methylated amorphous SiO2 (a model of SiOCH), with 2.8 Si-CH3 and 1.4 OH per nm², reaction O-H* + Ru(tmm)(CO)3 → O-Ru(CO)3(tmm·H)* (Ru(tmm)(CO)3 = tricarbonyl(trimethylenemethane)ruthenium) at a full inhibitor layer of benzoic acid (bound by PhCOOH + OH* → C7H5O2* + H2O; 0.7 per nm²), 1.45 nm² cell | r²SCAN+rVV10 (remark: one patch of a glass that a learned potential made; the slab may have a lower form) | reacting H-C distance at the transition state 1.49 Å | reacting Ru-O distance at the transition state 2.27 Å | reacting O-H distance at the transition state 1.14 Å | reacting Ru-C distance at the transition state 3.33 Å